Ir(hfac)(CO)2 adsorbed on Ir(111) precovered with 6.2 CH3 per nm², 1.61 nm² cell, hfac: hexafluoroacetylacetonate
functional: rev-vdW-DF2
q_Bader(ads): -0.50 e
change in work function due to adsorption: 0.11 eV
highest harmonic wavenumber of the adsorbate: 3152 cm⁻¹

one Mo interstitial in carbon-doped oxide (SiCOH) with one in four bridges being CH2, EF halfway between the valence and conduction band edges
functional: r2SCAN+rVV10 on r2SCAN geometries
remark: not checked against measurements; the glass is a bond-switching model; no lower charge was tried
ground-state charge state: 0.00 e

a-In-Zn-O (cation ratio In:Zn = 2:1), Zn atom (bonded to 4 O; 3.79 Å from the defect) at interstitial H (charge -1; as H on metal; nearest metals In at 1.8 Å, In at 2.1 Å, In at 2.4 Å, Zn at 3.0 Å and Zn at 3.1 Å)
functional: r2SCAN
remark: not checked against measurements; a learned potential made the glass; usually not the lowest form at this charge; without the cell's charged background, about 0.2 eV higher per unit of positive charge; with the core hole its sign may differ
initial-state Zn 1s core-level shift (CLS) from the mean Zn binding energy in the defect-free film: -0.10 eV
initial-state zinc 1s core-electron binding energy minus that of the same atom without the defect: -0.07 eV

wurtzite-phase Al0.67Sc0.33N(0001) layer between two tungsten (110) contacts held at the same potential, 8 cation planes thick, ordered alloy with zigzag chains of the rarer cation, bcc W strained to fit the film, abrupt single-domain model, with 1/3 N removed for each outermost cation at its top interface, polarized toward the top interface
functional: PBEsol on r2SCAN+rVV10 geometries
remark: not checked against measurements
shift in the top-electrode electron injection barrier, referenced to the stoichiometric interface: -0.34 eV

Mo(110)/m-HfO2(010)/Mo(110) (+5.6 O/nm²), O atom (bonded to 1 Al at 2.06 Å and 3 Hf at 2.08 to 2.23 Å; bonded to the added Al; 4.4 Å into the monoclinic HfO2(010) from the electrode's outer plane) at Al on Hf's site (3.3 Å into the monoclinic HfO2(010) from the electrode's outer plane) in a stack
functional: PBEsol ΔSCF on r2SCAN geometries
remark: atoms' shifts narrowly missed their lab check; one small model of the interface; atoms move off their sites; the shift's zero is unsure by a few tenths of an eV
O 1s core-level shift relative to the mean binding energy 3 to 5.5 Å from the metal in defect-free monoclinic HfO2(010): 0.12 eV
initial-state contribution to the O 1s core-level shift relative to the average line 3 to 5.5 Å from the metal in defect-free monoclinic HfO2(010): -0.09 eV
final-state term of ΔEB(O 1s) relative to the mean EB at 3–5.5 Å from the metal in defect-free monoclinic HfO2(010): 0.21 eV

a-In-Zn-O (cation ratio In:Zn = 5:1), In atom (neighbours O at 2.11, 2.12, 2.17, 2.24 and 2.39 Å; H at 1.81 Å; nearest metal In at 3.29 Å; 1.81 Å from the defect) at interstitial H (charge -1; as H on metal; nearest metals In at 1.8 Å, In at 2.1 Å, In at 2.8 Å, In at 3.1 Å and In at 3.2 Å)
functional: r2SCAN
remark: not checked against measurements; a learned potential made the glass; usually not the lowest form at this charge; without the cell's charged background, about 0.2 eV higher per unit of positive charge; with the core hole its sign may differ
initial-state In 1s core-level shift (CLS) from the mean In binding energy in the defect-free film: -0.21 eV
initial-state indium 1s core-electron binding energy minus that of the same atom without the defect: -0.16 eV

4H-SiC, Al-C pair (Al_Si–C_i), 4H polytype, charge +3, Cs symmetry, local vibrational mode: the 3rd highest of 7 found about its light atoms
functional: PBEsol at r2SCAN's lattice
remark: further local modes may be missing; may lie within the host's longitudinal optical band
harmonic wavenumber: 966 cm⁻¹

V2AlC (P63/mmc), In migration by the interstitial mechanism
functional: r2SCAN
magnetic moment of In in the lowest-energy state: 0 Bohr magnetons
defect relaxation volume in the ground state: 21.5 Å3
closest In-V contact in the lowest-energy structure: 2.74 Å
closest In-Al contact in the lowest-energy structure: 2.91 Å